bare W(110), reaction HfCl4 → HfCl3* + Cl* at a full inhibitor layer of butyl(dimethylamino)dimethylsilane (bound by SiMe2(nBu)(NMe2) → SiC8H20N* + ½ H2; 2.0 per nm²), less one molecule per cell,, 1.48 nm² cell / r²SCAN+rVV10 / Bader charge on the reacting W atom in the transition state 0.02 e / Bader charge on the reacting Hf atom in the transition state 1.80 e / Bader charge on the reacting Cl atom in the transition state -0.69 e